Task: estimate the LDA result for LaScGa2 (Fm-3m).
Answer: density of electronic states g(E) within roughly 0.2 eV on either side of the Fermi level 0.497 states/eV per atom and average vF 4.160 10⁵ m/s